DFT results

compound; symmetry; system; method; remark; result
baddeleyite-type HfO2; -; N–Ti defect pair (N_i–Ti_Hf), net spin 0 μB at charge +3 and 1 μB at charge +2, in a metastable form at charge +3; DD-r2SCAN + one-dimensional multiphonon theory with HSE06 coupling; "the host also self-traps holes; the repulsion is overstated; such values missed their lab check badly, and real capture can be far faster"; direct multiphonon capture cross-section at 300 K (hole capture at charge +2) 7.3e-21 cm²
the aqueous oxidation of the Si-Si bond of SiHF2-SiH3 (a cluster model of silicon) by H2O2 with F⁻; -; 3 further explicit waters, etchant at 1 mol/L, its parts already together, multistep oxidation; r2SCAN-D4/SMD//B3LYP-D4; this method missed its lab check; "Gibbs energy of the reactant complex relative to the separated reactants (25 °C) 15.5 kJ/mol; Gibbs energy of the first intermediate relative to the separated reactants (adduct, 25 °C) 1.2 kJ/mol; Gibbs energy of the second transition state relative to the separated reactants (3 H transfers, 25 °C) 17.9 kJ/mol; Gibbs energy of the second intermediate relative to the separated reactants (adduct, 25 °C) -5.0 kJ/mol; Gibbs energy of the third transition state relative to the separated reactants (Si-O forms, Si-Si breaks, O-O breaks and 3 H transfers, 25 °C) 2.3 kJ/mol; Gibbs energy of the product complex relative to the separated reactants (25 °C) -558.3 kJ/mol"
Si; -; Te–Te defect pair (Te_Si–Te_Si), in its lowest form at each charge; HSE; -; "change in formation energy at a hydrostatic volume change of -1.5% (charge +2, Fermi level at the valence band top) 241 meV; change in formation energy at a hydrostatic volume change of +1.5% (charge +2, Fermi level at the valence band top) -236 meV; change in formation energy at -2% biaxial strain in the (001) plane in the most favourable orientation (charge +2, Fermi level at the valence band top) 570 meV; change in formation energy at +2% biaxial strain in the (001) plane in the most favourable orientation (charge +2, Fermi level at the valence band top) -84 meV; change in formation energy at -1% strain under uniaxial stress along [110] in the most favourable orientation (charge +2, Fermi level at the valence band top) 214 meV; change in formation energy at +1% strain under uniaxial stress along [110] in the most favourable orientation (charge +2, Fermi level at the valence band top) -43 meV"
bare α-quartz SiO2(0001) closed by siloxane bridges; -; "etch step (*O)2SiF2 + HCl(g) → (*O)SiClF2 + *OH (HCl breaking the Si-O back bond; once the site has reacted with 2 HF), 1.44 nm² cell"; HSE06-D3(BJ)//r2SCAN+rVV10 with a ωB97M-V cluster correction; r2SCAN+rVV10 missed its lab check on barriers; "activation barrier (from the adsorbed state) 1.39 eV; transition-state energy (relative to the separated reactants) 1.15 eV; reverse barrier 0.89 eV; overall barrier (largest rise from any state to a later one) 1.39 eV"
aqueous cleavage of the B-O bond of B(OH)2-OPO(OH)2 (a cluster model of borophosphosilicate glass) by H3PO4; -; 3 further explicit waters, etchant at 1 mol/L, associative path; ωB97M-V/C-PCM//B3LYP-D4; this method missed its lab check; Gibbs energy of the product complex relative to the separated reactants (25 °C) 3.7 kJ/mol
periodic bulk crystal of Sc2O3; Ia-3; etch reaction 1/2 Sc2O3(s) + 3 CH3COOH(g) → Sc(CH3COO)3(g) + 1.5 H2O(g); r2SCAN+rVV10; -; overall reaction energy per atom removed 0.56 eV
GaAs; -; Ti in an interstitial position, charge +2, spin 1, about C3v symmetry, nucleus: Ti with 4 Ga at 2.66 to 2.71 Å and 6 As at 2.79 to 2.87 Å, part of the defect and with the most spin; r2SCAN on HSE06 geometries; "transition-metal guests' couplings missed their lab check; the orbital term is left out, and may be large; in a test radical the isotropic part was over 25% off the all-electron value"; axial ⁴⁷Ti hyperfine coupling b (A∥ = a + 2b) 3.21 MHz
amorphous In-Ga-Zn oxide (In:Ga:Zn = 3:1:2); -; "O atom (bonded to 3 In and 1 Ga; 3.61 Å from the defect) at interstitial H (charge -1; as a hydroxyl; nearest metals In at 2.5 Å, In at 2.6 Å, Zn at 2.6 Å, Zn at 2.7 Å and Zn at 2.7 Å)"; HSE06 on r2SCAN geometries; "such values missed their lab check; a learned potential made the glass; metals trap two of the electrons, and in HSE06 such forms are almost never as stable as charge +1; includes a lasting rearrangement of the glass"; quadrupole coupling C_Q of ¹⁷O -2.14 MHz
reaction CH2NH* → CH2N* + H* on Al-terminated D023-ZrAl3(110); -; -; harmonic transition-state theory on rev-vdW-DF2; this method missed its lab check on barriers; "log10 of the forward rate constant in s⁻¹ (200 °C) 3.6; log10 of the forward rate constant in s⁻¹ (300 °C) 5.3; log10 of the forward rate constant in s⁻¹ (400 °C) 6.5; log10 of the backward rate constant in s⁻¹ (300 °C, per site at unit coverages) -0.4; log10 of the reaction probability per collision from the gas (300 °C) 0.0"
isolated Mg atom dissolved interstitially in a-C:H (H atomic fraction 36%); -; charge 0, mean over cells' lowest sites; r2SCAN+rVV10 on r2SCAN geometries; "not checked against measurements; the glass is a bond-switching model; the glass settled further in some cells"; "solution energy (against bulk Mg) 0.98 eV; solution energy (against a free Mg atom) -0.84 eV"
adsorbate-free W(110); -; "Ni atom (in C3NiO3; bonded to 3 C, and to 3 W of the surface) of the adsorbed product of the step Ni(CO)4 → Ni(CO)3* + CO*, coverage 0.88 per nm²"; r2SCAN on r2SCAN+rVV10 geometries; the product may have lower forms; "Bader charge of Ni (ground state) 0.25 e; Bader charge of Ni (with the core hole, counting its charge) 0.38 e; adsorbate's gain of Bader electrons with the core hole (which overstates the charge transfer) 0.86"
gaseous WCl5(thf); -; name: pentachloro(tetrahydrofuran)tungsten; r2SCAN-D4//ωB97X-D3(BJ); not checked against measurements; "vertical ionization energy 7.65 eV; adiabatic ionization energy 7.56 eV; vertical electron affinity 2.54 eV; adiabatic electron affinity 2.80 eV; anion vertical detachment energy 2.95 eV"
a-Al2O3 (7.2 F/nm²); -; etch step HBr(g) → Br (on 1 Al) + H (on 1 O), with the surface's O-Al and O-Al parted (HBr splitting its H-Br bond, starting over Al and O), 1.11 nm² cell; r2SCAN+rVV10; "not checked against measurements; a surface atom is also pulled from its site; one patch of a glass that a learned potential made; the surface is metastable, as it has a lower form"; reaction energy (from the separated reactants to the product) -1.14 eV
gaseous Ga2(tBu)4(CH5N2)2 in the saturated vapor over solid Ga2(tBu)4(CH5N2)2 (CH5N2 has SMILES C[N-]N); -; molecular crystal, space group P21/c, 2 formula units per primitive cell, hypothetical packing copied from the Al analogue, an ordered model of a disordered crystal; rev-vdW-DF2; "this method missed its lab check on differences between like compounds; melting and decomposition are ignored; this method overstates metal-organics' vapor pressures, on average over tenfold; this functional's sublimation energies depend on the pseudopotentials"; mole fraction (at the temperature where the vapor pressure is 1 Torr) 0.96
amorphous Si2N2O terminated with 1.7 NH2, 3.4 OH and 3.4 NH groups per nm²; -; etch step (*NH)2(*O)Si(OH) + H2O(g) + H2O(g) → (*NH)(*O)Si(OH)2 + *NH2 + H2O(g) (H2O breaking the Si-N back bond, with a second H2O as the proton's relay), at the Si that starts bonded to O at 1.62, O at 1.66, N at 1.70 and N at 1.73 Å, whose 1.73 Å bond breaks, 1.18 nm² cell; HSE06-D3(BJ)//r2SCAN+rVV10; "one patch of a glass that a learned potential made; one site of one small amorphous model; the surface is metastable, as it has a lower form"; "computed gap of the thin slab with its surface states (before the step) 5.19 eV; highest occupied level of the slab (before the step, relative to vacuum) -6.25 eV; lowest unoccupied level of the slab (before the step, relative to vacuum) -1.06 eV"
a-InGaO (In:Ga = 1:1); -; "O atom (bonded to 1 In and 2 Ga; to 2 In and 1 Ga without the defect; 1.79 Å from the defect) at an O vacancy (charge +2; the missing O was bonded to 1 In and 2 Ga; nearest metals Ga at 2.1 Å, In at 2.3 Å, Ga at 2.4 Å, Ga at 3.0 Å and In at 3.5 Å)"; HSE06 on r2SCAN geometries; "such values missed their lab check; a learned potential made the glass"; quadrupole coupling C_Q of ¹⁷O 5.27 MHz